Calculated properties

| Compound | Case | Functional | Length of the new Si-Si bond in the product [Å] | Product bond length r(N–Si) for the newly formed bond [Å] |
|---|---|---|---|---|
| clean Si(100) p(2×2) with buckled dimers | reaction SiH2(NHtBu)2 → SiH2(NHtBu)* + NHtBu* (dissociative adsorption), 1.18 nm² cell | r2SCAN+rVV10 | 2.33 | 1.73 |